DFT results

crystal	case	method	remark	energy referenced to the bulk β phase (space group C2/m) and free H$_{2}$O molecules at 0 K [meV per cation]	ΔE$_{bulk}$ of the parent phase relative to β (C2/m) [meV per cation]
unsupported 10-cation-layer slab model of the (10$\bar{1}$0) surface of α-Ga$_{2}$O$_{3}$ (corundum, R$\bar{3}$c)	3 adsorbed H$_{2}$O per face per 67 Å² surface unit cell, indices based on a 5.0 × 5.0 × 13.4 Å unit cell	LDA on r2SCAN+rVV10 geometries	not checked against measurements	74.1	-6.1